DFT results

Cs2RbMnO4 [Imm2], spins parallel by PBEsol => lattice constant a 6.273 angstrom, b-axis lattice constant 8.508 angstrom, unit cell dimension c 6.646 angstrom, crystal density 4.403 g/cm³, avg. NN distance rNN 2.099 angstrom
ordered Sn0.6Si0.4 [R-3m], at p = 1.5 GPa by r²SCAN => lattice constant a 4.291 angstrom, unit cell dimension c 52.69 angstrom, crystal density 4.889 g/cm³, avg. NN distance rNN 2.540 angstrom, shortest Si–X distance (X in the first shell) 2.335 angstrom, first-shell Si bond distance (max.) 2.613 angstrom
C12H12N2Te2 [P-1] by HSE06+D3 => lattice constant a 6.778 angstrom, b-axis lattice constant 7.723 angstrom, unit cell dimension c 7.708 angstrom, crystal density 2.225 g/cm³, avg. NN distance rNN 1.216 angstrom, shortest Te–X distance (X in the first shell) 2.117 angstrom
Lu3PdNi2 [P4/mmm] by r²SCAN => lattice constant a 3.307 angstrom, unit cell dimension c 10.06 angstrom, crystal density 11.30 g/cm³, avg. NN distance rNN 2.861 angstrom, shortest Lu–X distance (X in the first shell) 2.844 angstrom, first-shell Lu bond distance (max.) 3.542 angstrom
hcp Al by r²SCAN (remark: doubtful: the k-mesh, or the interpolation on it, may be too coarse) => lattice constant a 2.821 angstrom, avg. NN distance rNN 2.821 angstrom, shortest Al–X distance (X in the first shell) 2.821 angstrom, first-shell Al bond distance (max.) 2.831 angstrom
Mn2Hf3Si4 [C2/m] by r²SCAN => lattice constant a 9.641 angstrom, b-axis lattice constant 3.982 angstrom, unit cell dimension c 7.506 angstrom, crystal density 9.265 g/cm³, avg. NN distance rNN 2.413 angstrom, lattice parameter β (conventional cell) 109.5 deg
TaAu2 [Immm] by PBEsol => lattice constant a 2.914 angstrom, b-axis lattice constant 4.113 angstrom, unit cell dimension c 8.405 angstrom, crystal density 18.95 g/cm³, avg. NN distance rNN 2.791 angstrom
La3SnN2 [I4/mmm], at 1 GPa by r²SCAN => lattice constant a 4.875 angstrom, unit cell dimension c 12.29 angstrom, crystal density 6.409 g/cm³, avg. NN distance rNN 2.617 angstrom, shortest Sn–X distance (X in the first shell) 3.447 angstrom, first-shell Sn bond distance (max.) 4.200 angstrom